Within r2SCAN, Sr2ScSbO6 in P21/c is found to have an E_f of -3.0 eV atom⁻¹.
AgTe2 in P-3m1 was studied in r2SCAN+D4, where its E_f equals 0.0 eV atom⁻¹.
Within r2SCAN+rVV10, VCs3Te3Se in Pnma, no. 62 is found to have an E_f of -1.1 eV atom⁻¹.
Within HSE06, the gallium aluminum phosphide GaAlP2 in P-4m2, no. 115 is found to have an E_f of -0.6 eV atom⁻¹.
Within r2SCAN+rVV10, beta-antimony tribromide is found to have an E_f of -0.7 eV atom⁻¹. In the lab, SbBr3 (phase not stated) shows a formation enthalpy of -62 kcal/mol (298 K).
aurous sulfide in Pn-3m, no. 224 was studied in r2SCANh, where its E_f equals -0.1 eV atom⁻¹.
copper(I) oxide in P6422, no. 181 was studied in r2SCAN, where its E_f equals -0.2 eV atom⁻¹. In experiments on Cu2O (Cu2O type, Pn-3m), the formation enthalpy is -167 kJ/mol (298 K).
the Nb-Tc-Ga compound Nb3Tc4Ga2 in I4/mmm, no. 139 was studied in r2SCAN, where its E_f equals -0.3 eV atom⁻¹.
the Dy-Hg compound DyHg in Pm-3m, no. 221 was studied in r2SCAN, where its E_f equals -0.6 eV atom⁻¹.
the Pt-Cu compound Pt2Cu3 in P63/mmc, no. 194 was studied in r2SCAN, where its E_f equals -0.1 eV atom⁻¹.
the Li-Ni-Ir-Zn compound Li3NiIr5Zn in Cm, no. 8 was studied in r2SCAN, where its E_f equals -0.2 eV atom⁻¹.
the Cs-Cd-Sn compound Cs2CdSn in P42/m, no. 84 was studied in r2SCAN+rVV10, where its E_f equals -0.3 eV atom⁻¹.